{"compound": "tetragonal Sc-Rh-Ga compound Sc2RhGa8", "space_group": "P4/mmm", "method": "r2SCAN meta-GGA", "occupation n_4p per Ga atom": 2.0, "occupied Ga 4p band centre relative to EF [eV]": -3.93}